First-principles data

formula & symmetry & case & method & remark & result \\
\hline
ScSi2 (scandium disilicide) & Cmcm & - & rev-vdW-DF2 & - & formation energy per atom -0.53 eV atom⁻¹ \\
Ta-Ru compound TaRu2 & I4/mmm & - & r2SCAN+SOC & doubtful: it includes the strain energy of another functional's geometry & formation energy per atom -0.09 eV atom⁻¹ \\
In2Ga2AlP5 & Imm2 & - & PET-OMAD-S+D3(BJ) (machine-learned potential) & - & incompressibility 78 GPa \\
KNaCs2Se2 & P4mm & - & TASK & - & photon energy at which the absorption coefficient reaches 10 μm⁻¹ 4.775 eV; power reflection coefficient at 589 nm 7.567 %; index of refraction at 589 nm 1.759; k (589 nm) 0.000; index of refraction at 193 nm 1.943; k (193 nm) 0.715 \\
Y4Co2Pt2BC & I4/mmm & - & GGA-PBEsol & - & average volume per atom 17.5 A^3/atom \\
niobium ruthenium arsenide (NbRuAs) & F-43m & - & HSE & - & incompressibility 212 GPa \\
magnesium cadmium sulfide (MgCd2S3) & P-3m1 & biaxial ε∥ = +1.5%, (0001) plane & GGA-PBEsol & without LO-TO splitting & maximum zone-center phonon frequency (no LO-TO splitting) 305 cm^-1 \\
ordered Cd0.5Hg0.5PbS0.5Te1.5 & Pm & - & r2SCAN-L & - & conduction-band effective mass 0.46 m_0 \\
Ti3NbC3N & Amm2 & - & r²SCAN & - & computed VBM–CBM gap 0.00 eV \\
Sc4MgAg & P4/mmm & - & r²SCAN & - & density 3.753 g/cm3; mean nearest-neighbor separation 3.092 Å; lattice parameter a 3.278 Å; cell parameter along the c axis 12.85 Å; average distance from the Sc site to its first coordination shell 3.219 Å \\
Mg-Hf-Pt-Pd compound MgHfPtPd & F-43m & - & SevenNet-l3i5 (machine-learned potential) & - & modulus of rigidity (Hill average) 25.04 GPa; E_VRH 71.01 GPa; elastic tensor component C11 157.3 GPa; elastic tensor component C12 138.2 GPa; elastic tensor component C44 46.63 GPa; Poisson's ratio (Voigt–Reuss–Hill average) 0.418 \\
Hf5Pt3 & P-4m2 & - & HSE & - & formation energy per atom -0.78 eV atom⁻¹ \\